{"compound": "Si2N2O", "system": "recoiling N atom, sinoite structure, axes c < b < a, bonded to 3 Si, 200-atom cell at 0 K, kicked along [0.71 -0.33 1], 32° from pointing at a bonded neighbour, on a line that passes 0.9 Å from the Si atom 1.4 Å ahead, one trajectory after a recoil of 29.7 eV", "method": "r2SCAN molecular dynamics", "PKA displacement magnitude Δr(t = 292.04 fs) [Å]": 5.18}
{"compound": "Sb2Te3", "system": "recoiling Sb atom, tetradymite structure, bonded to 6 Te, 140-atom cell at 0 K, at r2SCAN+rVV10's lattice, kicked along [-0.38 -0.62 1 0.15], 31° from pointing at a bonded neighbour, on a line that passes 1.5 Å from the Te atom 2.6 Å ahead, one trajectory after a recoil of 7.57 eV", "method": "r2SCAN molecular dynamics", "PKA displacement magnitude Δr(t = 8.04 fs) [Å]": 0.28, "PKA displacement magnitude Δr(t = 11.33 fs) [Å]": 0.39, "PKA displacement magnitude Δr(t = 18.08 fs) [Å]": 0.61, "PKA displacement magnitude Δr(t = 25.28 fs) [Å]": 0.83, "PKA displacement magnitude Δr(t = 38.17 fs) [Å]": 1.15, "PKA displacement magnitude Δr(t = 55.1 fs) [Å]": 1.42}